First-principles data

[PBEsol] trigonal Ag2Se (P-3m1): lowest optical phonon at the zone centre (negative if imaginary) = 67.20 cm⁻¹
[HSE06+SOC] Cs2PuCl6 (P-3m1): net magnetic moment = 0.40 μB per atom
[SOGGA11] tetragonal ScTi3Ag4 (I4mm): density of states within about 0.2 eV of the Fermi level = 0.764 states/eV per atom
[MACE-MPA-0 (machine-learned potential)] tetragonal Ag2UO4 (I4/mmm): formation energy = -1.84 eV per atom